DFT results

According to PET-OMat-S (machine-learned potential), γ-stannous fluoride (P4₁2₁2, tetragonal) (+4.5% strain applied along the [001] axis) has an elastic strain energy of 1.982 meV/atom and a uniaxial stress (tension positive) of 0.636 GPa. According to DFT (PBE), LaBrCl₂ (Pm, monoclinic) ([100] axis strained by +3%, remaining dimensions unchanged) has a computed electronic band gap of 3.98 eV. According to EAM (force field), CoAg (Cmmm, orthorhombic) (remark: without LO-TO splitting) has a highest optical phonon frequency at Γ of 235 cm^-1. According to DFT (PBE), CuGaSiO4 (Cc) (+3% biaxial strain in the (001) plane, other dimensions held) has an electron effective mass m* of 1.26 m_e. At the MACE-MPA-0 (machine-learned potential) level, Sc₂InGaO₆ (R3, rhombohedral) (+1.5% biaxial strain parallel to (0001)) shows an average volume per atom of 12.0 A^3/atom. According to PBE+D3(BJ), PbFCl-type calcium hydride bromide has a lowest zone-center optical phonon frequency (negative if imaginary) of 84.73 cm^-1. According to r2SCAN+rVV10, VTaO₄ (P4̄m2, tetragonal) (2.5 GPa) has a largest atomic spin magnetic moment of 1.858 μB. According to RPBE, rock-salt magnesium oxide (-2.4% biaxial strain parallel to (111)) has an elastic strain energy of 13.33 meV/atom and a mean in-plane stress σ_∥ (positive = tensile) of -9.075 GPa.